1. Na2MnHfS4 [No. 10]: r2SCAN shifted to the HSE06 gap RI (long-wavelength limit) 2.42, electronic contribution to the dielectric constant 5.83, refractive index at a wavelength of 589 nm 2.62, long-wavelength Δn 0.252, birefringence at 589 nm 0.432, absorption threshold for vertical transitions at α = 1 μm⁻¹ 2.42 eV
2. SmHoO2Se [No. 11]: r2SCAN shifted to the HSE06 gap RI (long-wavelength limit) 2.22, electronic contribution to the dielectric constant 4.94, refractive index at a wavelength of 589 nm 2.31, long-wavelength Δn 0.125, birefringence at 589 nm 0.154, Abbe number (νd) 20
3. Tl3In2Br5 [No. 12]: r2SCAN+rVV10 shifted to the HSE06 gap RI (long-wavelength limit) 2.31, electronic contribution to the dielectric constant 5.32, refractive index at a wavelength of 589 nm 2.59, long-wavelength Δn 0.004, birefringence at 589 nm 0.018, absorption threshold for vertical transitions at α = 1 μm⁻¹ 2.15 eV
4. CaBi3O4Br3 [No. 107]: r2SCAN+rVV10 shifted to the HSE06 gap RI (long-wavelength limit) 2.36, electronic contribution to the dielectric constant 5.56, refractive index at a wavelength of 589 nm 2.49, long-wavelength Δn 0.114, birefringence at 589 nm 0.125, absorption threshold for vertical transitions at α = 1 μm⁻¹ 2.20 eV
5. Fr2KScF6 [No. 225]: r2SCAN shifted to the HSE06 gap+SOC RI (long-wavelength limit) 1.54, electronic contribution to the dielectric constant 2.38, refractive index at a wavelength of 589 nm 1.55, Abbe number (νd) 78, absorption threshold for vertical transitions at α = 1 μm⁻¹ 8.51 eV, calculated onset energy in excess of the band gap Eg 0.05 eV
6. FrAgCl2 [No. 63]: r2SCAN+rVV10 shifted to the HSE06 gap RI (long-wavelength limit) 1.82, electronic contribution to the dielectric constant 3.31, refractive index at a wavelength of 589 nm 1.85, long-wavelength Δn 0.010, birefringence at 589 nm 0.009, Abbe number (νd) 35
7. NaPuCl5 [No. 15]: r2SCAN+rVV10 shifted to the HSE06 gap RI (long-wavelength limit) 1.87, electronic contribution to the dielectric constant 3.51, refractive index at a wavelength of 589 nm 1.97, long-wavelength Δn 0.066, birefringence at 589 nm 0.099, absorption threshold for vertical transitions at α = 1 μm⁻¹ 2.73 eV
8. CaHfO3 (calcium hafnate) [No. 148]: r2SCAN shifted to the HSE06 gap RI (long-wavelength limit) 1.90, electronic contribution to the dielectric constant 3.59, refractive index at a wavelength of 589 nm 1.92, long-wavelength Δn 0.056, birefringence at 589 nm 0.060, Abbe number (νd) 48
9. Ba2GaWO6 [No. 166]: r2SCAN+U shifted to the HSE06 gap RI (long-wavelength limit) 2.21, electronic contribution to the dielectric constant 4.87, refractive index at a wavelength of 589 nm 2.14, long-wavelength Δn 0.073, birefringence at 589 nm 0.019, absorption threshold for vertical transitions at α = 1 μm⁻¹ 1.25 eV
10. BaFeF5 [No. 14]: r2SCAN+U shifted to the HSE06 gap RI (long-wavelength limit) 1.54, electronic contribution to the dielectric constant 2.36, refractive index at a wavelength of 589 nm 1.55, long-wavelength Δn 0.029, birefringence at 589 nm 0.031, Abbe number (νd) 52
11. C8H12O3 [No. 2]: r2SCAN+rVV10 shifted to the HSE06 gap RI (long-wavelength limit) 1.59, electronic contribution to the dielectric constant 2.51, refractive index at a wavelength of 589 nm 1.60, long-wavelength Δn 0.094, birefringence at 589 nm 0.099, Abbe number (νd) 66
12. (NH4)2PO2NH2S [No. 2]: r2SCAN+rVV10 shifted to the HSE06 gap RI (long-wavelength limit) 1.66, electronic contribution to the dielectric constant 2.75, refractive index at a wavelength of 589 nm 1.68, long-wavelength Δn 0.083, birefringence at 589 nm 0.092, Abbe number (νd) 44
13. NaAg2AsS4 [I-42m]: r2SCAN shifted to the HSE06 gap RI (long-wavelength limit) 2.39, electronic contribution to the dielectric constant 5.73, refractive index at a wavelength of 589 nm 2.66, long-wavelength Δn 0.005, birefringence at 589 nm 0.045, absorption threshold for vertical transitions at α = 1 μm⁻¹ 2.33 eV
14. LaCuW2O8 [No. 2]: r2SCAN shifted to the HSE06 gap RI (long-wavelength limit) 2.19, electronic contribution to the dielectric constant 4.81, refractive index at a wavelength of 589 nm 2.31, long-wavelength Δn 0.190, birefringence at 589 nm 0.261, absorption threshold for vertical transitions at α = 1 μm⁻¹ 2.80 eV
15. Sr3SnS4 [Pmm2]: r2SCAN+rVV10 shifted to the HSE06 gap RI (long-wavelength limit) 2.60, electronic contribution to the dielectric constant 6.78, refractive index at a wavelength of 589 nm 2.76, long-wavelength Δn 0.305, birefringence at 589 nm 0.338, absorption threshold for vertical transitions at α = 1 μm⁻¹ 1.15 eV
16. Cs2VSeS2 [C2/m]: r2SCAN+rVV10 shifted to the HSE06 gap RI (long-wavelength limit) 2.11, electronic contribution to the dielectric constant 4.44, refractive index at a wavelength of 589 nm 2.28, long-wavelength Δn 0.303, birefringence at 589 nm 0.474, absorption threshold for vertical transitions at α = 1 μm⁻¹ 2.19 eV